Calculated properties

[DFT (PBEsol)] Zn3InAlO6 (R3m): lattice constant a = 3.253 Å, length of lattice vector c = 41.37 Å, D_calc = 5.700 g/cm3, nearest-neighbor distance averaged over all atoms = 1.953 Å